DD-RSH-CAM predicts that H on the S site (H_{S}) in cubic CdS (F-43m) (remark: a charge may not be stable; this method missed its lab check) has a lowest charge state that is stable of -1 e. HSE06 predicts that interstitial As (As_{i}) in cubic InP (F-43m) (remark: a lower state may be missing; a further charge may be stable; the guest may have taken a host atom's site; this method missed its lab check) has a lowest charge state that is stable of 0.00 e. r²SCAN with HSE06 band edges gives Cu on the Al site (Cu_{Al}) in alpha-Al2O3 (remark: this method missed its lab check) a lowest charge state that is stable of -2 e. HSE06 predicts that Ni on the C site (Ni_{C}) in 4H-SiC (substitutional site 2a, coordination number 4 with Si ligands, mean bond length at the site 1.89 Å) (remark: a charge may not be stable; this method missed its lab check) has a lowest charge state that is stable of -2 e.